the gas-phase dissociation MoO2(Me-amd)2⁺ → MoO2(Me-amd) + Me-amd⁺ (rearranged) (Me-amd: N,N'-dimethylacetamidinato) was studied in ωB97M-V//ωB97X-D3(BJ) (remark: not checked against measurements), where its ΔE_diss(0 K) equals 3.54 eV.